Computed values

r2SCAN molecular dynamics run on initially bare Si(100), with buckled dimers (p(2×2)), then modified (added Br: 3.4 per nm²), recoil ejection of Br from the surface, kick along the outward normal to the Br atom, which has 1 Br-Si bond to the surface and is outermost, 1.18 nm² cell at 0 K, one trajectory after a recoil of 4.746 eV finished: restoring force on the bromine atom at t = 16.28 fs = 2.30 eV/Å, restoring force on the bromine atom at t = 35.22 fs = 2.24 eV/Å, restoring force on the bromine atom at t = 58.12 fs = 1.87 eV/Å, restoring force on the bromine atom at t = 85.95 fs = 1.02 eV/Å, restoring force on the bromine atom at t = 121.72 fs = 0.48 eV/Å, restoring force on the bromine atom at t = 169.41 fs = 0.22 eV/Å